First-principles data

Formula; Case; Method; Shortest Mo-Al distance from the solute [Å]; Shortest Mo-Ir distance from the solute [Å]; Bader charge of solute Mo [e]; Magnetic moment of the Mo solute (Hirshfeld) [μ_B]; Voronoi cell volume of the Mo solute [Å3]
Mo→Ir substitution (Mo in place of Ir) at the Σ3 (111)[1-10] symmetric tilt GB in CsCl-structure IrAl; preferred segregation site, areal solute density 1/0.62 nm⁻²; r2SCAN; 2.65; 2.85; -0.28; 1.54; 14.5